First-principles data

DFT-r2SCAN gives CaY2Hf3Te3 (space group I4/mmm) a density ρ of 7.78 g/cm³, a decomposition energy ΔE_d (compound minus competing phases) of 70 meV atom⁻¹, an E_coh per atom of 5.07 eV per atom and a DOS at the Fermi level of 0.37 per eV per atom.